Calculated properties

an As dangling bond (backed by one As, one Ga and one In) with S in place of the As near the interface of Al2O3 on As-terminated In0.5Ga0.5As(001), 0.9 Å into the In0.5Ga0.5As from interface 1, the upper As-terminated (001) face of In0.5Ga0.5As against Al2O3 by r²SCAN (remark: one site in one model; one charge is only metastable; the same calculation in HSE06 missed its lab check) => trap energy ET − EV for the 0/-1 transition, with respect to the In0.5Ga0.5As valence band 0.46 eV